Computed values

Compound & Space group & Method & Result \\
\hline
AgBiPdF$_{6}$ & P4$_{2}$nm, no. 102 & HSE06 hybrid DFT & computed minimum direct energy gap 3.08 eV \\
C$_{11}$H$_{6}$ClMnO$_{4}$S & P$\bar{1}$, no. 2 & HSE06 hybrid DFT & computed minimum direct energy gap 3.74 eV; bandgap calculated with spin–orbit coupling (SOC) 3.73 eV \\
ordered Sn$_{0.5}$Ge$_{0.5}$Se & Pmc2$_{1}$, no. 26 & r2SCAN+rVV10 & computed minimum direct energy gap 1.23 eV; bandgap calculated with spin–orbit coupling (SOC) 0.87 eV \\
InNpO$_{4}$ & Cmmm, no. 65 & HSE06 hybrid DFT & computed minimum direct energy gap 3.17 eV \\
CaSi2O5 & P-1 & GW (G0W0 from r2SCAN) & computed minimum direct energy gap 8.54 eV; Z(VBM) 0.81; CBM quasiparticle weight Z 0.86 \\
CsMnSbS$_{3}$ & Cmcm, no. 63 & HSE06 hybrid DFT & computed minimum direct energy gap 0.95 eV; bandgap calculated with spin–orbit coupling (SOC) 0.86 eV \\
Bi$_{3}$SBr$_{7}$ & P3m1, no. 156 & HSE06 hybrid DFT & computed minimum direct energy gap 3.13 eV; bandgap calculated with spin–orbit coupling (SOC) 2.17 eV; computed E$_{g}$^dir (with SOC) 2.30 eV \\
Cs$_{5}$AuI$_{4}$ & I4/m, no. 87 & HSE06 hybrid DFT & computed minimum direct energy gap 4.14 eV; bandgap calculated with spin–orbit coupling (SOC) 4.02 eV; computed E$_{g}$^dir (with SOC) 4.04 eV \\
LaGeS3 & P21/c & HSE06 hybrid DFT & computed minimum direct energy gap 3.13 eV; bandgap calculated with spin–orbit coupling (SOC) 2.90 eV \\
SrInTaO$_{5}$ & C2/c, no. 15 & HSE06 hybrid DFT & computed minimum direct energy gap 4.39 eV; bandgap calculated with spin–orbit coupling (SOC) 4.36 eV; computed E$_{g}$^dir (with SOC) 4.39 eV \\
Ba₂MoO₆Ti & #139 & HSE06 hybrid DFT & computed minimum direct energy gap 0.56 eV \\
Eu3RuO7 & Cmcm & HSE06 hybrid DFT & computed minimum direct energy gap 2.38 eV \\
Cs2TlWCl6 & Fm-3m & HSE06 hybrid DFT & computed minimum direct energy gap 3.24 eV \\
Ga2GeSe4 & Cccm & HSE06 hybrid DFT & computed minimum direct energy gap 2.25 eV; bandgap calculated with spin–orbit coupling (SOC) 2.03 eV \\
In$_{2}$SiSeS$_{2}$ & C2/m, no. 12 & HSE06 hybrid DFT & computed minimum direct energy gap 1.39 eV; bandgap calculated with spin–orbit coupling (SOC) 1.36 eV \\
MgSe2 & P63/mmc & HSE06 hybrid DFT & computed minimum direct energy gap 0.84 eV; bandgap calculated with spin–orbit coupling (SOC) 0.70 eV; computed E$_{g}$^dir (with SOC) 0.70 eV \\